First-principles data

Mo4CrSi3 (molybdenum chromium silicide) (I4/mcm) by MACE-MPA-0 (machine-learned potential) => minimum optical phonon frequency ω_min at the Γ point (imaginary modes negative) 108.9 1/cm